{"formula": "trigonal InGa3Se4", "sg": "P3m1", "xc": "PBE+D3(BJ)", "second-order elastic constant C13 [GPa]": 11.38, "second-order elastic constant C33 [GPa]": 35.16, "second-order elastic constant C44 [GPa]": 10.68, "Poisson's ratio (Hill)": 0.244}
{"formula": "RhCo", "sg": "P-6m2", "xc": "PBE", "second-order elastic constant C13 [GPa]": 121.5, "second-order elastic constant C33 [GPa]": 406.4, "second-order elastic constant C44 [GPa]": 92.89, "maximum local spin moment [μ_B]": 1.914, "Poisson's ratio (Hill)": 0.281, "longitudinal sound velocity vl (polycrystalline) [km s⁻¹]": 5.908}